Calculated properties

TaNSe in R-3m by r²SCAN+rVV10 => quadrupole coupling size (N) 0.498 MHz, highest NQR line (N) 0.373 MHz, field gradient Vzz (Se) -4.21 ×10²¹ V/m², field gradient's asymmetry (Se) 0.00
TaWMoMn in F-43m by r2SCAN meta-GGA => reflectance (450 nm) 61 %, reflectance (550 nm) 60 %, reflectance (633 nm) 65 %, reflectance (650 nm) 65 %
Y2ScIn in Imm2 by r2SCAN meta-GGA => permittivity at 633 nm (ε1) 1.1, permittivity at 633 nm (ε2) 18
TlInP2S7 in C2 by r²SCAN+rVV10 => nearest neighbours (P–S) 2.01 Å, nearest neighbours (In–S) 2.60 Å, nearest neighbours (Tl–S) 3.38 Å
HfPdGa2 in P4/mmm by r2SCAN meta-GGA => states at the Fermi level 0.40 per eV per atom
Ac3Mg2TaO9 in P-3m1 by r2SCAN meta-GGA => electron density of states mass 1.2 m_e, effective density of conduction states at 300 K 3.3e+19 per cm³, distance to the next conduction band 0.00 eV, hole mass 2.3 m_e, hole density of states mass 4.3 m_e, effective density of valence states at 300 K 2.3e+20 per cm³
Ca2Au4Ga3Sb in P-4m2 by r2SCAN meta-GGA => states at Fermi level with spin-orbit coupling 0.44 per eV per atom
Ba2ScMg3Sn4 in P-4m2 by r2SCAN meta-GGA => mean Bader basin volume (Ba) 30.3 Å³, mean Bader basin volume (Sc) 15.2 Å³, mean Bader basin volume (Mg) 8.5 Å³, mean Bader basin volume (Sn) 49.2 Å³
NbWO5 in C2/c by r²SCAN+U => net moment 0.00 μB/atom
TlY2AgS4 in Cmcm by r2SCAN meta-GGA => mean Bader basin volume (Tl) 28.8 Å³, mean Bader basin volume (Ag) 18.8 Å³, mean Bader basin volume (Y) 14.8 Å³, mean Bader basin volume (S) 29.1 Å³
YMnInS3 in Cmcm by r2SCAN meta-GGA => Neel temperature 108 K, mean field temperature 285 K, Curie Weiss temperature -375 K, magnon bandwidth 35 meV, fastest magnon speed 21 km/s, slowest magnon speed 0.89 km/s
Na3Gd(PO4)2 in P-1 by r2SCAN meta-GGA => net moment 0.50 μB/atom